A C atom (in C2H6In; bonded to 3 H and In; one of 2 alike) of reacted InMe3 (split into C2H6In (on O) and C2H6 (with CH3 from the slab, with no bond to the surface)) on OCH3-terminated α-cristobalite SiO2(101) (4.9 OCH3/nm²) (coverage 0.61 × 10¹⁴ cm⁻²) was studied in PBEsol ΔSCF on r²SCAN+rVV10 geometries (remark: not checked against measurements; other products may be lower), where its core-level C 1s binding-energy shift (relative to C bonded to 3 H and In in gaseous InMe3) equals -1.13 eV. Within r²SCAN, tungsten on the gallium site with added hydrogen near the interface of a-SiO2 on a-InGaZnO4 (distance from interface 1 into the amorphous InGaZnO4: 0.3 Å) (remark: one site in one model; one charge is only metastable; the glass itself may hold the carrier; the passivant doesn't stay bonded at the defect; includes a wider rearrangement of the stack; not checked against measurements) is found to have a transition level above valence band of amorphous InGaZnO4 (+1/0) of 2.39 eV. The etch step (*Ge)2(*GeH)Ge(OH) + H2O(g) → (*Ge)(*GeH)Ge(OH)2 + *GeH (H2O breaking the Ge-Ge back bond) on slab of Ge(100)-(2×1) with one OH and one H bonded to every dimer, OH lining one side of the row and H the other (at the Ge coordinated before reaction to one O (1.80 Å) and three Ge (2.44, 2.45, 2.52 Å), the 2.45 Å bond breaking, 1.28 nm² cell) was studied in HSE06-D3(BJ)//r²SCAN+rVV10 (remark: not checked against measurements), where its adsorption energy before reaction (negative if bound) equals -0.66 eV and its reaction energy (from the separated reactants to the product) equals 0.36 eV. Mn on C's site in 4H-SiC in P63mc (4H polytype, quasi-cubic (k) C site, charge +1, 2 unpaired electrons, Mn relaxed off the site, like an interstitial beside a vacancy, no free-carrier scattering, 1e20 defects/cm³) was studied in PBEsol (partly with r²SCAN force constants) + T-matrix and Boltzmann transport (remark: the same calculation in r2SCAN missed its lab check on dopants that give free carriers; the defect's scattering is probably a little low; leaves out scattering by the defect's spin or reorientation; from a small supercell, whose images affect the defect strongly), where its mean phonon-defect scattering rate (2 THz) equals 0.84 ns⁻¹, its mean phonon-defect scattering rate (3 THz) equals 7.9 ns⁻¹, its mean phonon-defect scattering rate (4 THz) equals 190 ns⁻¹, its mean phonon-defect scattering rate (6 THz) equals 200 ns⁻¹, its mean phonon-defect scattering rate (8 THz) equals 180 ns⁻¹ and its mean phonon-defect scattering rate (12 THz) equals 150 ns⁻¹. Within r²SCAN, a Ga atom (neighbours O at 1.84, 1.85 and 1.93 Å; H at 1.71 Å; nearest metal Ga at 2.86 Å; 1.71 Å from the defect) at an O vacancy holding two H (charge +2; as one H on metal and a hydroxyl; the missing O was bonded to 2 Ga and 1 Zn; nearest metals Ga at 1.9 Å, Ga at 1.9 Å, Ga at 3.5 Å, Zn at 3.8 Å and Ga at 3.8 Å) in amorphous Ga-Zn oxide (Ga:Zn = 1:1) (remark: such values missed their lab check; a learned potential made the glass; includes a lasting rearrangement of the glass) is found to have a quadrupole coupling C_Q of ⁷¹Ga of -21.5 MHz and a field-gradient asymmetry η of 0.61. Within RPBE//rev-vdW-DF2, the reaction Al(CH3)2Cl* → Al(CH3)2* + Cl* on Al-terminated γ-TiAl(110) precovered with 7.3 Br per nm² (1.37 nm² cell) (remark: the surface itself rearranges; the layer has a lower arrangement that the search missed; may include a further rebuilding of the surface) is found to have an activation barrier from the adsorbed reactant of 0.56 eV. an O vacancy filled by one H in amorphous Al-Sn-Zn oxide, Al:Sn:Zn atomic ratio 1:2:4 (q = +1, d(H–Zn) = 1.60, 1.79, 2.12 Å, shortest d(H–O) = 2.56 Å) was studied in r²SCAN (remark: a learned potential made the glass; this method's wavenumbers just missed their lab check), where its highest harmonic wavenumber of H equals 1723 cm-1 and its Bader charge of H equals -0.44 e. Within PBEsol at r²SCAN's lattice, Ge on Al's site next to interstitial H in wurtzite AlN in P63mc (charge 0, Cs symmetry, local vibrational mode: the 2nd highest of 3) is found to have a harmonic wavenumber of 1558 cm-1. Within r²SCAN, an O atom (of a hydroxyl; neighbours Zn at 2.04 Å (which has 4 O), Ga at 2.07 Å (5 O), Zn at 2.31 Å (4 O); H at 0.988 Å; 0.99 Å from the defect) at interstitial H (charge -1; as a hydroxyl; nearest metals Zn at 2.4 Å, Ga at 2.6 Å, Zn at 2.6 Å, Ga at 2.7 Å and Zn at 2.8 Å) in amorphous mixed oxide of indium, gallium and zinc in the atomic proportions 1:1:4 (remark: not checked against measurements; a learned potential made the glass; the structure isn't a minimum in HSE06; it may ionize in a larger cell; metals trap two of the electrons, and in HSE06 such forms are almost never as stable as charge +1; includes a lasting rearrangement of the glass; without the cell's charged background, about 0.2 eV higher per unit of positive charge; with the core hole its sign may differ) is found to have an initial-state O 1s binding-energy shift (relative to its element's mean in the defect-free film) of 0.09 eV and an initial-state O 1s binding-energy shift (relative to the same atom without the defect) of 0.17 eV. An ordered monolayer of the amine C8H19N (R-NH2 → RNH2*, R = octyl) on clean MgO(100) (4.55 molecules per square nanometre, with 2 in the computational cell) was studied in rev-vdW-DF2 (remark: this kind of calculation missed its lab check; such changes were mostly too negative), where its change in work function on coating (the step in the vacuum level, with no band bending) equals -1.53 eV. Within r²SCAN+rVV10, the band of the umbrella of CH3 bonded to N (mixed with the antisymmetric deformation of CH3 bonded to N; 7 modes per cell) at the reacting site after the step Hf(NMe2)4 → Hf(NMe2)3* + NMe2* on bare GaN(10-10) (1.0 nm² cell) (remark: the product may have lower forms) is found to have a harmonic wavenumber of the band's lowest mode of 1410 cm-1 and a harmonic wavenumber of the band's highest mode of 1454 cm-1. An O atom (bonded to 2 In, 1 Ga and 1 Zn at 1.85 to 2.33 Å) in amorphous mixed oxide of indium, gallium and zinc in the atomic proportions 1:2:1 (defect-free, melt-quenched sample 8) was studied in HSE06 on r²SCAN geometries (remark: such values missed their lab check; a learned potential made the glass; the sign means little, as η is near 1), where its quadrupole coupling C_Q of ¹⁷O equals -2.13 MHz. Within r²SCAN on r²SCAN+rVV10 geometries, a surface Ta atom (bonded to H and 10 Ta, and to C of the adsorbate; 0.1 Å above the adsorbate-free surface's top heavy atom; one of 3 alike) beside reacted InMe3 (split into CH3In (on Ta) and 2 × CH3 (on Ta)) on clean Ta(110) surface (coverage 0.81 × 10¹⁴ cm⁻²) (remark: other products may be lower) is found to have a Bader charge of Ta (ground state) of 0.13 e and a Bader charge of Ta (with the core hole, counting its charge) of -0.58 e. Within r²SCAN+rVV10, a free-standing (001) slab of polar orthorhombic (Pca21) ZrO2 with 6 cation layers (c-axis polar slab, 1×2 periodicity, 2 × (OH⁻ on the positive, H⁺ on the negative face), 1 Al_Zr and 1 F_O per 53 Å² cell, dopants in the top cation layer of the P+ surface) (remark: not checked against measurements) is found to have a mean change on doping in the bond vectors of cation layer 1 (counted from the polarization's positive face) of 0.17 Å, a mean change on doping in the bond vectors of cation layer 2 (counted from the polarization's positive face) of 0.07 Å, a mean change on doping in the bond vectors of cation layer 3 (counted from the polarization's positive face) of 0.02 Å, a mean change on doping in the bond vectors of cation layer 4 (counted from the polarization's positive face) of 0.01 Å, a mean change on doping in the bond vectors of cation layer 5 (counted from the polarization's positive face) of 0.00 Å and a mean change on doping in the bond vectors of cation layer 6 (counted from the polarization's positive face) of 0.00 Å. Within r²SCAN, a Zn atom (bonded to 4 O; 3.83 Å from the defect) at interstitial H (charge +1; as a hydroxyl; nearest metals Zn at 2.4 Å, Zn at 2.4 Å, Zn at 2.6 Å, Zn at 2.6 Å and In at 2.6 Å) in amorphous indium-zinc oxide (1:3 In:Zn) (remark: not checked against measurements; a learned potential made the glass; without the cell's charged background, about 0.2 eV higher per unit of positive charge; with the core hole its sign may differ) is found to have an initial-state Zn 1s binding-energy shift (relative to its element's mean in the defect-free film) of 0.13 eV and an initial-state Zn 1s binding-energy shift (relative to the same atom without the defect) of 0.02 eV. The Ir_Zr defect in monoclinic ZrO2 in P21/c, #14 (overall spin moment 2 μB when the defect charge is +1, 1 μB when it is 0) was studied in r²SCAN (remark: the spin is unsure; such energies were too low in their lab check), where its vertical emission energy if radiative (electron capture at charge +1) equals 2.16 eV and its vertical photoionization energy (electron release from charge 0) equals 3.64 eV. Within rev-vdW-DF2, the reaction Ru(chd)(CO)3* → Ru(chd)(CO)2* + CO* on Ru(10-15) precovered with 1.2 chd per nm² (1.69 nm² cell, chd: 1,3-cyclohexadiene) (remark: this method missed its lab check on clean surfaces' barriers; an adsorbed state may be short-lived) is found to have an activation barrier from the adsorbed reactant of 0.08 eV. An O atom (bonded to 1 In and 2 Ga at 1.80 to 2.18 Å) in amorphous In-Ga oxide (In:Ga = 1:5) (defect-free, quenched sample 8) was studied in HSE06 on r²SCAN geometries (remark: such values missed their lab check; a learned potential made the glass; the sign means little, as η is near 1), where its quadrupole coupling C_Q of ¹⁷O equals 4.09 MHz. lattice diffusion of Ti in fcc Al was studied in PBEsol (remark: the same calculation in r2SCAN missed its lab check), where its energy of the substitutional Ti above the most stable state of Ti there equals 0.00 eV and its energy of the pair of substitutional Ti and a vacancy on Al sites above the most stable state of Ti there equals 0.69 eV. Within HSE06, the Sb_C-Vac_C associate in C in Fd-3m, #227 (at the lowest point of the migration energy curve) (remark: depends on the cell's size; the same calculation in r2SCAN missed its lab check) is found to have a lowest principal value of the elastic dipole (positive if it expands the crystal) (charge -1, Fermi level at the valence band top) of -2.9 eV, a middle principal value of the elastic dipole (positive if it expands the crystal) (charge -1, Fermi level at the valence band top) of 48.4 eV and a highest principal value of the elastic dipole (positive if it expands the crystal) (charge -1, Fermi level at the valence band top) of 48.4 eV. Within r²SCAN ΔSCF on HSE06 geometries, a Ge atom (bonded to 1 O at 1.79 Å and 3 Ge at 2.44 to 2.67 Å; 1.6 Å from the defect's centre; 1.5 Å into the Ge from the interface) at an O vacancy (charge 0; 0.9 Å into the Ge from the interface) in a stack of GeO2 on Ge(001) (remark: atoms' shifts narrowly missed their lab check; one small model of the interface) is found to have a core-level Ge 2p binding-energy shift (relative to the same atom without the defect) of -0.35 eV. the encounter complex for gas-phase conversion of Zr(CH3)2Cl2 and Al(CH3)3 into Zr(CH3)3Cl and Al(CH3)2Cl by ligand exchange (singlet state) was studied in ωB97X-D3(BJ), where its C-Al Mayer bond order (additional bond between the two reactants) equals 0.79 and its total Hirshfeld charge on the first reactant's atoms equals -0.11 e. Within harmonic transition-state theory on RPBE//rev-vdW-DF2, the reaction Al(C2H5)2(hfac)* → Al(C2H5)(hfac)* + C2H5* on Al/Cu-terminated η2-CuAl(001) (axes b < c < a) (hfac: hexafluoroacetylacetonate) is found to have a log10 of the forward rate constant in s⁻¹ (200 °C) of 4.6, a log10 of the forward rate constant in s⁻¹ (300 °C) of 6.0, a log10 of the forward rate constant in s⁻¹ (400 °C) of 6.9, a log10 of the backward rate constant in s⁻¹ (300 °C, per site at unit coverages) of -2.1 and a log10 of the reaction probability per collision from the gas (300 °C) of -8.5. An added F atom (bonded to 1 H at 0.94 Å; 1.7 Å into the amorphous SiO2 from the interface at the Si face (0001) of 4H-SiC) at a regular C-C bond with added F (charge +1; 0.2 Å into the 4H-SiC from the interface at the Si face (0001) of 4H-SiC) in a stack of SiO2 on the polar faces of 4H-SiC (model 4) was studied in HSE06 ΔSCF (remark: atoms' shifts narrowly missed their lab check; one small model of the interface; the passivant doesn't stay bonded at the defect; a bond of the stack has broken; the named bond stays whole, and another breaks), where its core-level F 1s binding energy (from the valence band maximum of 4H-SiC, calibrated to one measured line) equals 684.77 eV. Be replacing Au at the coherent twin interface with (111) twin plane in Au in Fm-3m, #225 was studied in r²SCAN (VASP) (remark: this method missed its lab check; a lower structure may be missing), where its change in the fault energy per 1% of sites (estimated for a dilute random solution) equals -0.5 mJ/m². gaseous IrCp(vtms)(CO) (name: carbonyl(cyclopentadienyl)(vinyltrimethylsilane)iridium) was studied in r²SCAN-D4//ωB97X-D3(BJ) (remark: not checked against measurements; the ion is at best metastable), where its anion vertical detachment energy equals 1.53 eV. Within PBEsol ΔSCF on r²SCAN+rVV10 geometries, a surface Hf atom (bonded to 3 O and 4 F, and to Cl of the adsorbate; 2.0 Å below the adsorbate-free surface's top heavy atom) beside intact adsorbed ZrCl4 on monoclinic HfO2(-111) fluorinated to 18.3 F atoms/nm² (coverage 0.76 × 10¹⁴ cm⁻²) (remark: its lab check passed, but had no case like this; the surface is metastable, as it has a lower form; partly dissociated, with a bond stretched by over 18%; its calibration, in a metal, may not carry over; less sure, as electrons probably drifted into a level that the hole pulls down; less sure for a transition metal in a compound) is found to have a core-level Hf 4f7/2 binding energy (from the vacuum level of the adsorbate-free surface, calibrated to one measured line) of 24.22 eV. the reaction Rh(acac)(CO)2* → Rh(CO)2* + acac* on Rh(211) precovered with 1.7 acac per nm² (1.78 nm² cell, acac: acetylacetonate) was studied in r²SCAN+rVV10//rev-vdW-DF2 (remark: the same calculation in rev-vdW-DF2 missed its lab check on clean surfaces' barriers; any barrier to entering the layer is left out; the slab's lower magnetic state isn't used), where its energy of the transition state relative to the gas-phase reactant equals -3.23 eV. Within r²SCAN-D4//ωB97X-D3(BJ), the gas-phase dissociative electron attachment e⁻ + Zr(OMe)3(OSiMe3) → Zr(OMe)2(OSiMe3) + OCH3⁻ (remark: not checked against measurements) is found to have a thermochemical threshold energy at 0 K of 3.26 eV. Within r²SCAN-D4//ωB97X-D3(BJ), the gas-phase dissociation Zr(NMe2)3(O2CH) → Zr(NMe2)2(O2CH) + NMe2 (remark: not checked against measurements) is found to have a bond dissociation energy at 0 K of 3.57 eV. Mg_Co at the Si-terminated CoSi2(111)/Ru(0001) coincidence interface (1 solute per 0.86 nm², 7:13 surface unit cell match, twist angle 5.2°, Ru strain 2% and 2%) was studied in PBEsol (remark: the same calculation in r2SCAN missed its lab check; an idealized interface, with no sites tried inside the Ru; the conductor would break within itself first), where its Rice-Wang change in the work of separation per solute atom (negative if embrittling) (solute on the Ru fracture surface) equals -0.32 eV. Within HSE06 ΔSCF, a Ge atom (bonded to 3 Si at 2.40 to 2.66 Å and 1 Ge at 2.45 Å; 2.1 Å from the defect's centre; 6.6 Å into the Si0.5Ge0.5 from the interface) at a Ge vacancy (charge -2; 7.8 Å into the Si0.5Ge0.5 from the interface) in a stack of pseudomorphic Si0.5Ge0.5 layer on the Si(001) substrate (remark: atoms' shifts narrowly missed their lab check; one small model of the interface) is found to have a core-level Ge 2p binding-energy shift (relative to the mean line inside the Si0.5Ge0.5 without the defect) of -0.88 eV.